r2SCAN+rVV10 gives the reaction Ru(dmbd)(CO)3 → Ru(dmbd)(CO)2* + CO (Ru(dmbd)(CO)3 = tricarbonyl(2,3-dimethylbutadiene)ruthenium) at a full inhibitor layer of bis(dimethylamino)dimethylsilane (bound by SiMe2(NMe2)2 + H* → SiC4H12N* + C2H7N; 0.7 per nm²) on methylated amorphous SiO2 with 2.8 Si-CH3/nm² and 1.4 OH/nm² (model of SiOCH) (1.45 nm² cell) (remark: not checked against measurements; from a constrained structure, not a true saddle; one patch of a glass that a learned potential made; the constraint may raise the top; the slab may have a lower form; the true top may be higher) a saddle-point energy relative to the isolated reactants of 2.27 eV, a ΔE‡ (from the adsorbed state) of 2.88 eV and a ΔETS, inhibited minus uninhibited surface, each at its best site of 1.33 eV.